Calculated properties

rhombohedral Pd$_4$Fe [R-3m, no. 166] by optB88-vdW => density of states within about 0.2 eV of the Fermi energy 1.182 states/eV per atom, spin polarization near the Fermi level -23.65 %, maximum local spin moment 3.024 μB